Computed values

## cubic antiperovskite Na3OCl, Cl-on-O antisite defect
r²SCAN with HSE06 band edges results
ε(0/+) − Ev: 3.56 eV
Ec − ε(0/+): 0.02 eV

## diamond-cubic germanium (space group Fd-3m), S–Si defect pair (S(Ge)–Si(Ge))
HSE06 results
defect magnetic moment μ in the q = +2 state: 0 μ_B
defect magnetic moment μ in the q = +1 state: 1 μ_B
defect magnetic moment μ in the q = 0 state: 0 μ_B

## BaP3 (space group C2/m), Ge-on-P substitution, site 4i at 0.41 0 0.02
r²SCAN+rVV10 with HSE06 band edges results
zero-phonon line for electron capture in charge state 0: 0.69 eV
dFC (electron capture, initial charge state 0): 0.24 eV
mean phonon energy ħω for electron capture at q = 0: 28 meV
lower bound on the Huang–Rhys factor S for electron capture in charge state 0: 8.6
classical NMP barrier (e⁻ capture, initial charge state 0): 0.21 eV
PL peak position for radiative electron capture by the 0 charge state: 0.45 eV

## ordered Mg0.4Cd0.6Te0.2S0.8(100) surface (space group I-4m2), terminated by Mg2Cd3TeS4 over Mg2Cd3TeS4, from the bulk band edges
r²SCAN+rVV10 results
CBM depth below vacuum: 4.14 eV

## InCaI4 (space group C2/m)
r²SCAN+rVV10 results
single-layer thickness (outermost atoms, center to center): 3.60 Å
interlayer distance in the bulk crystal: 6.95 Å
shortest interlayer contact: 4.16 Å

## ZnBa2Si2O7 (space group C2/c), Mn-on-Zn substitution
HSE06 results
ε(+/2+) − Ev: 0.46 eV
Ec − ε(+/2+): 5.46 eV
ε(0/+) − Ev: 1.84 eV
Ec − ε(0/+): 4.07 eV

## yttrium sulfide(101) surface (space group Pnma), terminated by S over S and YS, from the bulk band edges
HSE06 results
CBM depth below vacuum: 5.07 eV

## polar orthorhombic hafnium oxide (space group Pca2_1), hafnium–oxygen divacancy (V(Hf)–V(O))
r2SCAN results
remark: v_Hf(-4) may not be converged; v_Hf can rearrange into a lower defect
binding energy ((V(Hf)–V(O))[2-] from V(Hf)[4-] + V(O)[2+], positive if bound): 3.15 eV
binding energy ((V(Hf)–V(O))[3-] from V(Hf)[4-] + V(O)[+], positive if bound): 1.83 eV